[rev-vdW-DF2] CNH₂ on a ScSi(010) surface terminated by both Sc and Si atoms (indexed with c < a < b) (remark: this method missed its lab check; the program warned about an electronic state): ΔE_f (vs. CH₄(g), NH₃(g), H₂(g)) = 1.71 eV
[B3LYP-D4/C-PCM] second transition state in the aqueous cleavage of the Si-Br bond of Si(SiH3)3-Br (a cluster model of silicon after a halogen's etch) by water (helped by F⁻), 3 further explicit waters, etchant at 1 mol/L, associative path; at this point: Si-Br breaks and 2 H transfers: length of the Si–Br bond to the leaving group = 3.007 Å, imaginary frequency (absolute value) = 399 cm-1
[scalar-relativistic PBE0] an isolated pair of neutral Mg and Cu atoms, lowest electronic state found, classical scattering by the repulsive part of the potential, by centre-of-mass energy (remark: not checked against measurements): momentum-transport cross section for collisions at 100 eV = 2.81 Å², momentum-transport cross section for collisions at 300 eV = 1.67 Å², momentum-transport cross section for collisions at 1000 eV = 0.799 Å², momentum-transport cross section for collisions at 3000 eV = 0.367 Å²
[RPBE on rescaled rev-vdW-DF2 geometries] subsurface O interstitial in RhAl(110) (Al/Rh termination), least strongly bound atom of the O adlayer (10.6 nm⁻², 8 per cell), lowest-energy site at a depth of up to 2.15 Å, other adatoms remaining on the surface (remark: the same calculation in rev-vdW-DF2 missed its lab check on pure metals; the layer reconstructs the surface, and other reconstructions may be lower; a whole plane shifted sideways, so it may depend on the slab's size; metastable, as a structure with another adatom moved lies lower): energy relative to the O adatom = 1.62 eV
[HSE06 (partly with r2SCAN force constants) + T-matrix and Boltzmann transport] 2H-AlN, germanium substitutional on aluminum (GeAl), [defect] = 1×10²⁰ cm⁻³, q = -1, ignoring scattering from mobile carriers (remark: the same calculation in r2SCAN missed its lab check on dopants that give free carriers): mean inverse phonon lifetime at 2 THz from the defect mass difference alone = 0.39 ns⁻¹, mean inverse phonon lifetime at 3 THz from the defect mass difference alone = 2.6 ns⁻¹, mean inverse phonon lifetime at 4 THz from the defect mass difference alone = 13 ns⁻¹, mean inverse phonon lifetime at 6 THz from the defect mass difference alone = 160 ns⁻¹, mean inverse phonon lifetime at 8 THz from the defect mass difference alone = 59 ns⁻¹, mean inverse phonon lifetime at 12 THz from the defect mass difference alone = 55 ns⁻¹
[r2SCAN+rVV10//rev-vdW-DF2] CH₃C(O)NCH_ads on copper (111) (remark: the same calculation in rev-vdW-DF2 missed its lab check): formation energy (gas-phase reference states: CH₄, NH₃, H₂O, H₂) = 4.80 eV
[ωB97M-V without VV10//ωB97X-D3(BJ)] gaseous AuBr3, name: gold tribromide: dipole moment = 0.04 D
[r2SCAN+rVV10] HCHO on Ru(0001) with one hcp-hollow O per four surface Ru atoms in a (2×2) arrangement, molecularly adsorbed at 0.99 per nm²: q_ads (Bader, net) = -0.57 e, change in work function on adsorption (ΔΦ) = -0.10 eV
[r2SCAN (VASP)] cubic SiC (F4̄3m), Sn on Si's site at the intrinsic stacking fault on (111), q = 0 (remark: not checked against measurements; no larger than its uncertainty): change in the fault energy per 1% of sites (of the Si sites, estimated for a dilute random solution) = 0.1 mJ/m²
[DD-r2SCAN] θ-Al₂O₃, nitrogen substitutional on oxygen (NO), most stable geometry for each charge state (remark: the supercell may bias an open shell's anisotropy; not checked against measurements): dE_f/dε for biaxial strain in the (001) plane, tension positive, q = 0 = -87 meV/%, ∂E_form/∂ε for [100] uniaxial loading with free lateral relaxation, tensile strain positive, charge 0 = -28 meV/%
[r2SCAN-D4//ωB97X-D3(BJ)] electron-attachment-induced cleavage of vapor-phase SiF(NH₃) into neutral Si(NH₃) and the atomic fluorine anion (remark: not checked against measurements): reaction threshold energy from thermochemistry at 0 K = 2.55 eV
[HSE06 ΔSCF on r2SCAN geometries] a-InGaZnO₄ model prepared by cooling at 270 K/ps, In atom (with a share of the trapped electrons; neighbours O at 2.15, 2.19, 2.33 and 2.42 Å; nearest metal Zn at 2.72 Å; 2.77 Å from the defect) at an O vacancy holding one H (charge -1; as H on metal; the missing O was bonded to 2 In and 2 Ga; nearest metals Ga at 2.1 Å, In at 2.4 Å, Ga at 2.4 Å, In at 2.8 Å and In at 3.2 Å) (remark: not checked against measurements; a learned potential made the glass; it may ionize in a larger cell; metals trap two of the electrons, and in HSE06 such forms are almost never as stable as charge +1; includes a lasting rearrangement of the glass; without the cell's charged background, about 0.2 eV higher per unit of positive charge): In 3d core-level binding energy shift relative to the In average in the defect-free film = -0.65 eV